Within DFT (PBEsol), monoclinic Ti2ZrMoC4 (C2/m) is found to have an atomic volume of 10.6 Å^3/atom. cubic ZrCu4Zn (F-43m) was studied in HSE12, where its lowest zone-center optical phonon frequency (negative if imaginary) equals 99.27 1/cm. Within rev-vdW-DF2, monoclinic W2TiS5Te (Cm) is found to have a calculated E_g of 0.17 eV. Within r2SCAN+D3(BJ), triclinic Nb2MoWS6Se2 (P1) is found to have an a-axis lattice constant of 6.409 angstrom, a cell length b of 6.581 angstrom, a unit-cell edge length c of 6.585 angstrom, a crystal density of 5.893 g cm⁻³, a mean nearest-neighbour distance of 2.436 angstrom and a shortest Nb–neighbor distance in the first coordination shell of 2.442 angstrom. Within rVV10, triclinic C3F6 (P-1) (remark: without LO-TO splitting) is found to have a top zone-centre optical mode of 1740 1/cm. Sc2AuAl (P4/mmm) was studied in r2SCAN meta-GGA, where its crystal density equals 6.668 g cm⁻³, its mean nearest-neighbour distance equals 2.925 angstrom, its a-axis lattice constant equals 3.357 angstrom, its unit-cell edge length c equals 6.937 angstrom and its average distance from the Al site to its 14 nearest neighbors equals 3.151 angstrom. Within r2SCAN+D3(BJ), urea phase IV (CH4N2O) (external pressure of 1 GPa) (remark: without LO-TO splitting) is found to have a top zone-centre optical mode of 3612 1/cm. Within HSE06 hybrid DFT, MgAg2Zn (P4/mmm) (remark: doubtful) is found to have an average Fermi velocity of 12.62 10⁵ m/s. Within DFT (PBEsol), cubic Pt7Al (Fm-3m) is found to have an atomic volume of 14.8 Å^3/atom. rhombohedral SrPdSb2O6 (R3) was studied in r2SCAN meta-GGA, where its calculated E_g equals 0.84 eV. trigonal AgAuNiSn (P3m1) was studied in HSEsol, where its atomic volume equals 17.0 Å^3/atom. Within optB88-vdW, monoclinic ZrPtS4 (P2/m) (+1% uniaxial deformation along [001]) (remark: doubtful) is found to have an orientationally averaged effective hole mass (harmonic average) of 0.975 m₀. Within r2SCAN meta-GGA, tetragonal Sc2NiCu2 (I4/mmm) is found to have a formation energy of -0.34 eV atom⁻¹. Zr3Co2Cu3 (P-62m) (-1.5% uniaxial strain along [0001]) was studied in DFT-LDA, where its mean density of states in a window of roughly ±0.2 eV centred on E_F equals 0.872 states/eV per atom. Within DFT-LDA, rhombohedral KAlSnPbO6 (R3) (remark: doubtful) is found to have an orientationally averaged effective hole mass (harmonic average) of 3.335 m₀. orthorhombic Hf2Mn2N (Cmmm) (cell parameters taken from Hf2Ti2N) was studied in optB86b-vdW, where its net magnetic moment μ equals 1.03 μ_B/atom.